Calculated properties

formula & symmetry & theory & result \\
\hline
Ir$_{2}$Mg$_{3}$Ni & #65 & DFT-r2SCAN & N(E$_{F}$) including spin-orbit coupling 0.42 per eV per atom; cohesive energy with SOC 3.99 eV per atom \\
Ba2Au6GaSi2 & R-3m & DFT-r2SCAN & N(E$_{F}$) including spin-orbit coupling 0.33 per eV per atom \\
HfP$_{2}$S$_{2}$Zr & #44 & DFT-r2SCAN & N(E$_{F}$) including spin-orbit coupling 0.16 per eV per atom; cohesive energy with SOC 5.49 eV per atom \\
C$_{5}$Ir$_{3}$Sr$_{4}$ & #12 & DFT-r2SCAN & N(E$_{F}$) including spin-orbit coupling 0.42 per eV per atom \\
P$_{2}$Pt$_{7}$Y & #139 & DFT-r2SCAN & N(E$_{F}$) including spin-orbit coupling 0.32 per eV per atom; cohesive energy with SOC 5.34 eV per atom \\
Ge$_{2}$Pt$_{7}$Y$_{3}$ & #65 & DFT-r2SCAN & N(E$_{F}$) including spin-orbit coupling 0.37 per eV per atom \\
CuGdSb$_{2}$ & #129 & DFT-r2SCAN & N(E$_{F}$) including spin-orbit coupling 0.29 per eV per atom \\
BiPt$_{6}$Sn & #123 & DFT-r2SCAN & N(E$_{F}$) including spin-orbit coupling 0.55 per eV per atom \\
Bi$_{2}$CNi$_{4}$ & #139 & DFT-r2SCAN & N(E$_{F}$) including spin-orbit coupling 0.54 per eV per atom \\
κ-Hf$_{9}$SW$_{4}$ & - & DFT-r2SCAN & N(E$_{F}$) including spin-orbit coupling 0.75 per eV per atom; cohesive energy with SOC 6.56 eV per atom \\
AuCuLa$_{2}$ & #11 & DFT-r2SCAN & N(E$_{F}$) including spin-orbit coupling 0.65 per eV per atom \\
Ti2Rh5Ir & Pbam & DFT-r2SCAN & N(E$_{F}$) including spin-orbit coupling 0.76 per eV per atom; cohesive energy with SOC 5.94 eV per atom \\
BiCaCoLa$_{2}$ & #123 & r²SCAN+rVV10 & N(E$_{F}$) including spin-orbit coupling 0.47 per eV per atom \\
Ba$_{5}$O$_{15}$TaTi$_{4}$ & #65 & r²SCAN+U & N(E$_{F}$) including spin-orbit coupling 0.10 per eV per atom \\
AmS$_{2}$Tl & #166 & r²SCAN+rVV10 & N(E$_{F}$) including spin-orbit coupling 0.49 per eV per atom \\
Te$_{3}$Y$_{2}$Yb & #164 & r²SCAN+rVV10 & N(E$_{F}$) including spin-orbit coupling 0.50 per eV per atom \\